Boltzmann equation in r²SCAN+U run on Mo2CaO4 (Fd-3m, No. 227) (remark: without scattering by spins) finished: κ_L,max/κ_L,min at 300 K from the r²SCAN+U phonon BTE = 1.00, r2SCAN+U BTE phonon thermal conductivity κ_ph in the direction of poorest heat conduction at 300 K = 13.79 W/m·K, κ_l,avg (300 K, phonon BTE, r2SCAN+U) = 13.79 W/m·K